DFT results

| compound | symmetry | case | theory | remark | surface energy per unit area [J m⁻²] |
|---|---|---|---|---|---|
| Ag2In2GeS6 | Cc | (11-1) surface | r2SCAN+rVV10 | - | 0.51 |
| (112) Cu<sub>2</sub>GeTeS<sub>2</sub> surface | Imm2 | - | DFT-r2SCAN | may be polar | 0.43 |
| In7GaSb8 | F-43m | (331) surface | r2SCAN+rVV10 | - | 0.68 |
| (010) Sc<sub>8</sub>Se<sub>3</sub>S<sub>4</sub> surface | C2/m | - | DFT-r2SCAN | - | 0.62 |
| (20-1) La<sub>3</sub>Mg<sub>7</sub>Ir<sub>4</sub> surface | C2/m | - | DFT-r2SCAN | - | 1.04 |
| Y3MoO6 | R-3 | (0001) surface | r2SCAN+U | - | 1.41 |
| (100) BeHgGe<sub>2</sub>As<sub>4</sub> surface | I-4 | - | DFT-r2SCAN | may be polar | 0.86 |
| (11-21) LaPt<sub>2</sub>B surface | P6<sub>2</sub>22 | - | DFT-r2SCAN | - | 1.33 |
| (01-11) Nd<sub>2</sub>Zn<sub>15</sub>Ge<sub>2</sub> surface | R-3m | - | DFT-r2SCAN | - | 0.99 |
| (130) Cs<sub>2</sub>TeS<sub>2</sub> surface | Cmc2<sub>1</sub> | - | r2SCAN+rVV10 | - | 0.33 |
| Bi4O4Se3 | Amm2 | (102) surface | r2SCAN+rVV10 | - | 0.59 |
| (20-21) Fe2P-type Pd<sub>2</sub>Ge surface | - | - | r2SCAN+rVV10 | - | 1.65 |